First-principles data

## ordered In$_{0.5}$Ga$_{0.5}$As [Cm]
optB88-vdW results
remark: doubtful: it includes the strain energy of another functional's geometry
energy relative to the composition-weighted average of InAs and GaAs in their P63mc forms: 7.730 meV atom⁻¹